Within HSE06, a defect pair of Mg incorporated on the Ga sublattice and Zn incorporated on the Ga sublattice (MgGa–ZnGa) in beta-gallium oxide (charge -1, spin 1/2, on the Ga site with 4 O at a mean 1.84 Å and the Ga site with 6 O at a mean 2.00 Å, about C1 symmetry, nucleus: Ga with 6 O at 1.94 to 2.10 Å, 3.4 Å from the atom with the most spin) is found to have a ⁶⁹Ga quadrupole coupling constant of -13.4 MHz, a quadrupolar asymmetry parameter η_Q of 0.36, a ∫(ρ↑ − ρ↓) dV over the atom's Voronoi cell of -0.001 electrons, a s-projected spin magnetization within the atom's PAW sphere of -0.001 electrons and a spin-up minus spin-down p occupation in the atom's PAW sphere of -0.001 electrons.

A defect pair of S incorporated on the N sublattice and a vacancy on the Ga sublattice (SN–VGa) in gallium nitride (GaN) (charge -1, spin 1/2, about C1 symmetry, nucleus: Ga with 4 N at 1.92 to 1.95 Å, 1.94 Å from the atom with the most spin) was studied in HSE06, where its ⁶⁹Ga quadrupole coupling constant equals 12.4 MHz, its quadrupolar asymmetry parameter η_Q equals 0.88, its ∫(ρ↑ − ρ↓) dV over the atom's Voronoi cell equals -0.003 electrons, its s-projected spin magnetization within the atom's PAW sphere equals -0.005 electrons, its spin-up minus spin-down p occupation in the atom's PAW sphere equals -0.011 electrons and its d contribution to the site's PAW-sphere spin magnetisation equals 0.010 electrons.